First-principles data

compound, system, theory, remark, film energy relative to the polar orthorhombic phase (Pca2_1) film [meV per formula unit]
monoclinic (P21/c) HfO2, "clamped to the polar phase's (001) plane at +2% biaxial strain, in its own lowest orientation", HSE06 on r2SCAN+rVV10 geometries, not checked against measurements, -94.9